DFT results

LDA predicts that SeTe3Zn4 (No. 166) (remark: doubtful: it includes the strain energy of another functional's geometry) has an energy of mixing from ZnTe and ZnSe in the R-3m structure of 7.220 meV/atom.